Simulation summary

the (010) Mg₄CdO₅ surface [#71] (8.7 Å thick film) was studied in GGA-PBEsol, where its electron affinity (EA) equals 2.83 eV.
A 2D form of AgP₂BiSe₆ was studied in r2SCAN meta-GGA (remark: doubtful), where its electron affinity (EA) equals 4.18 eV.
Within GGA-PBE, a 2D form of Sn₃TeSe₅ (remark: doubtful) is found to have an electron affinity (EA) of 5.36 eV.
Within GGA-PBE, the (0001) beta-tin nitride surface [#176] (3.5 Å thick film) is found to have an electron affinity (EA) of 4.89 eV.
Within LAK, a sheet of TiSnS4 is found to have an electron affinity (EA) of 6.27 eV.
Within DFT-LDA, a 2D form of CdCl₂ (cadmium chloride) [#166] (1-layer) is found to have an electron affinity (EA) of 4.47 eV.
the (010) Pb₃S₂Se surface [#71] (6.0 Å thick film) was studied in DFT-LDA, where its electron affinity (EA) equals 3.31 eV.
Within DFT-LDA, the (11-20) surface of TlYS2 [R-3m] (7.9 Å film) is found to have an electron affinity (EA) of 3.28 eV.
A sheet of SnSSe [Cm] (2 layers) was studied in PBE+D3 (remark: doubtful), where its electron affinity (EA) equals 5.46 eV.
Within GGA-PBEsol, the (110) zincblende copper(I) chloride surface [#216] (13.1 Å thick film) (remark: doubtful: the cells may differ in a second way, such as a distortion that only some of them made, so their differences needn't come from the stated change) is found to have an electron affinity (EA) of 4.17 eV.
Within GGA-PBEsol, the (11-20) surface of Pb2SSe [R-3m] (8.5 Å film) is found to have an electron affinity (EA) of 3.54 eV.
the (010) GaAl₅P₂As₄ surface [#8] (12.0 Å thick film) was studied in RPBE, where its electron affinity (EA) equals 4.01 eV.
Within DFT-LDA, the (0001) ScInO₃ surface [#148] (14.5 Å thick film) is found to have an electron affinity (EA) of 3.85 eV.
Within WC, the (100) Mg₂SnSiN₄ surface [#82] (9.5 Å thick film) is found to have an electron affinity (EA) of 5.13 eV.
Within GGA-PBE, the (11-20) surface of GdInN2 [R-3m] (3.5 Å film) is found to have an electron affinity (EA) of 3.39 eV.
the (0001) Na3As-type rubidium antimonide surface (22.3 Å thick film) was studied in r2SCAN+D4, where its electron affinity (EA) equals 1.55 eV. Measurements on Rb3Sb (cubic) find an electron affinity of 1.2 eV (p-type photocathode).
Within HSE06@PBE, a sheet of Hf2ZrS6 [R-3] (1 layer) is found to have an electron affinity (EA) of 4.78 eV.
the (010) BeZn₂S₂Se surface [#44] (11.1 Å thick film) was studied in r2SCAN meta-GGA, where its electron affinity (EA) equals 2.86 eV.
Within GGA-PBEsol, a 2D form of GeSb₂Se₂Te₂ (remark: doubtful) is found to have an electron affinity (EA) of 5.02 eV.
Within r2SCAN+rVV10, a 2D form of BiSbSeTe₂ is found to have an electron affinity (EA) of 4.50 eV.
the (001) Th₂CeO₆ surface [#71] (17.5 Å thick film) was studied in HSE06 hybrid DFT, where its electron affinity (EA) equals 1.98 eV.
the (010) In₂AlAs₂Sb surface [#44] (4.3 Å thick film) was studied in DFT-LDA, where its electron affinity (EA) equals 3.98 eV.
The (10-10) surface of wurtzite CdTe [P63mc] (4.0 Å film) was studied in WC, where its electron affinity (EA) equals 3.35 eV. When CdTe (zinc blende, F-43m) is measured, the electron affinity is 4.28 eV (300 K).
Within HSE06 hybrid DFT, the (112̄0) In₂GaSbAs₂ surface [#156] (6.6 Å thick film) is found to have an electron affinity (EA) of 4.27 eV.
Within GGA-PBEsol, the (010) surface of ScAl5N6 [C2/m] (13.2 Å film) is found to have an electron affinity (EA) of 3.79 eV.
the (112̄0) MgZnO₂ surface [#166] (7.6 Å thick film) was studied in GGA-PBE, where its electron affinity (EA) equals 3.90 eV.
Within GGA-PBEsol, the (110) ScAlN₂ surface [#123] (4.3 Å thick film) is found to have an electron affinity (EA) of 2.46 eV.
Within HSE06 hybrid DFT, the (11-20) surface of CdHgSSe [P3m1] (8.4 Å film) is found to have an electron affinity (EA) of 4.07 eV.
Within revPBE+D3(BJ), the (112̄0) facet of NaBiS₂ (sodium bismuth sulfide) [#166] (8.1 Å thick film) is found to have an electron affinity (EA) of 2.69 eV.
The (100) surface of KLaHf2O6 [Imm2] (5.9 Å film) was studied in GGA-PBEsol, where its electron affinity (EA) equals 1.56 eV.
Within GGA-PBEsol, a 2D form of YOCl (yttrium oxychloride) is found to have an electron affinity (EA) of 2.29 eV.
A 2D form of InGaS₂ [#160] (3-layer slab) was studied in DFT-LDA (remark: doubtful), where its electron affinity (EA) equals 5.40 eV.